First-principles data

tantalum molybdenum nitride (TaMoN2) (space group No. 194), under biaxial strain of +0.75% in the (10-10) plane / r2SCAN / density of states within about 0.2 eV of the Fermi level: 0.252 states/eV per atom / energy relative to the unstrained cell: 2.936 meV/atom / mean in-plane stress, positive in tension: 6.077 GPa